First-principles data

Within r2SCAN meta-GGA, a (101)-oriented surface of Fe₃Co intermetallic (#139) (terminated by a half-occupied layer of Fe, with Fe, Fe and Co beneath) is found to have an E_vac − EF of 4.1 eV.
Within HSE06 hybrid DFT, a missing indium atom next to nitrogen on the phosphorus site in indium phosphide (InP) (remark: N_P–v_In(+3) can rearrange into a lower defect; the host may rearrange around N_P–v_In(+3); N_P–v_In(+1) can rearrange into a lower defect; the host may rearrange around N_P–v_In(+1); N_P–v_In can rearrange into a lower defect) is found to have a (+3/+1) CTL above the VBM of 0.40 eV and a (+3/+1) CTL below the CBM of 0.95 eV.